compound & space group & functional & result \\
\hline
tetragonal Pd₅Cu₂Bi intermetallic & I4/mmm, no. 139 & r2SCAN & interband contribution to ε2 at 0.5 eV 56; interband contribution to ε2 at 0.75 eV 49; interband contribution to ε2 at 1 eV 55; interband contribution to ε2 at 1.25 eV 41; interband contribution to ε2 at 1.5 eV 30; interband contribution to ε2 at 2 eV 24 \\
monoclinic TiPt₆Zn₅ intermetallic & C2/m, no. 12 & r2SCAN & interband contribution to ε2 at 3 eV 16; interband contribution to ε2 at 5 eV 8.3 \\
cubic LiMgPtAl intermetallic & F4̄3m, no. 216 & r2SCAN & interband contribution to ε2 at 0.5 eV 27; interband contribution to ε2 at 0.75 eV 33; interband contribution to ε2 at 1 eV 17; interband contribution to ε2 at 1.25 eV 9.4; interband contribution to ε2 at 1.5 eV 5.2; interband contribution to ε2 at 2 eV 2.5 \\
hexagonal Y₃Ge₅ & P6̄2c, no. 190 & r2SCAN & interband contribution to ε2 at 0.5 eV 23; interband contribution to ε2 at 0.75 eV 39; interband contribution to ε2 at 1 eV 35; interband contribution to ε2 at 1.25 eV 28; interband contribution to ε2 at 1.5 eV 34; interband contribution to ε2 at 2 eV 27 \\